aminated (001) surface of monoclinic HfO2 with 3.8 bridging NH2 and 3.8 bridging OH groups per nm², surface Hf atom (bonded to 5 O and N, and to O of the adsorbate; 1.2 Å below the adsorbate-free surface's top heavy atom) beside intact adsorbed acetylacetone (enol), coverage 0.95 × 10¹⁴ cm⁻² by PBEsol ΔSCF on r²SCAN+rVV10 geometries (remark: its lab check passed, but had no case like this; the surface is metastable, as it has a lower form; its calibration, in a metal, may not carry over; at best metastable, as a reacted form is lower; less sure for a transition metal in a compound) → binding energy E_b of the hafnium 4f7/2 level with respect to the vacuum level of the surface without adsorbates (calibrated to one measured line) 20.38 eV